LuZrTaO6 in P42nm, tetragonal by ωB97X -> calculated band gap 10.3 eV
BaBi2Al2O7 in R32, rhombohedral, +1.5% equibiaxial strain in (0001) by hybrid DFT (HSE06) -> calculated band gap 4.7 eV
Zr6WPt in I4/mmm, at 1.5 GPa by DFT (r2SCAN) -> calculated band gap 0.0 eV
double perovskite NaLa2TaO6, under +1.5% shear between [010] and [100] by r2SCAN+SOC -> calculated band gap 4.5 eV